Simulation summary

With r2SCAN+rVV10, we obtain for the etch step (*O)3Si(CH3) + HF(g) + NH3(g) → (*O)2SiF(CH3) + *OH + NH3(g) (HF breaking the Si-O back bond, with NH3 as the proton's relay) on (101) face of α-cristobalite SiO₂ carrying 4.9 Si-CH₃ per nm² (1.63 nm² cell) (remark: not checked against measurements) a simultaneous adsorption energy of both reactant molecules (below zero when bound) of -1.02 eV, an E_rxn (non-interacting products minus non-interacting reactants) of -0.01 eV, a ΔEr for the most favorable site identified (isolated reactants → isolated products) of -0.51 eV and a reaction energy from separated reactants to adsorbed products of -0.27 eV.
Calculations on the etch step (*N)2(*NH)SiF + HF(g) + NH3(g) → (*N)(*NH)SiF2 + *NH + NH3(g) (HF breaking the Si-N back bond (to *N), with NH3 as the proton's relay) on a-Si₃N₄ surface model with 4.3 NH₂ sites and 4.3 NH sites per nm² (at the Si that starts bonded to F at 1.61, N at 1.70, N at 1.78 and N at 1.82 Å, whose 1.78 Å bond breaks, 1.16 nm² cell) with HSE06-D3(BJ)//r2SCAN+rVV10 (remark: not checked against measurements; one patch of a glass that a learned potential made; one site of one small amorphous model; the surface is metastable, as it has a lower form) yield a simultaneous adsorption energy of both reactant molecules (below zero when bound) of -1.42 eV and a ΔEr for the most favorable site identified (isolated reactants → isolated products) of -2.11 eV.